First-principles data

| crystal | symmetry | functional | remark | enthalpy of formation [eV/atom] |
|---|---|---|---|---|
| tetragonal Ba2LaNbO6 | P4/mmm, no. 123 | MACE-MPA-0 (machine-learned potential) | - | -2.94 |
| rhombohedral Pb3HgS4 | R-3m, no. 166 | GGA-PBEsol | - | -0.42 |
| orthorhombic SiGeO2S2 | Cmmm, no. 65 | PBE+D3 | doubtful: it includes the strain energy of another functional's geometry | -0.85 |
| monoclinic Hf2Ti3NbN6 | C2/m, no. 12 | r²SCAN | - | -1.84 |
| monoclinic ordered Ga0.125Al0.875P | Pm, no. 6 | optB88-vdW | doubtful: it includes the strain energy of another functional's geometry | -0.71 |
| monoclinic TeCr3O8 | Pm, no. 6 | r²SCAN+rVV10 | doubtful: it includes the strain energy of another functional's geometry | -1.79 |
| trigonal ordered PbSi0.5Ge1.5 | P3m1, no. 156 | SevenNet-l3i5 (machine-learned potential) | - | 0.15 |
| monoclinic Li3Cr3TiO8 | C2/m, no. 12 | PBE+U | - | -2.60 |
| cubic NaSn3 | Pm-3m, no. 221 | GGA-PBEsol | - | -0.15 |
| trigonal Lu2InGaSe6 | P-3m1, no. 164 | GGA-PBE | - | -0.87 |
| monoclinic ordered Ta1.5Nb0.5O5 | Pm, no. 6 | revPBE | - | -2.77 |
| monoclinic ordered PbS0.5Te0.5 | C2/m, no. 12 | GGA-PBEsol | - | -0.43 |
| orthorhombic Li2PbO3 (lithium metaplumbate) | Cmc21, no. 36 | DFT-LDA | doubtful: it includes the strain energy of another functional's geometry | -1.63 |
| tetragonal Fe2Si5 | P4/mmm, no. 123 | GGA-PBE | - | -0.26 |
| cubic ScGa3C | Pm-3m, no. 221 | GGA-PBEsol | - | 0.51 |
| monoclinic NbMo3N4 | C2/m, no. 12 | PET-OMAD-S (machine-learned potential) | - | -0.77 |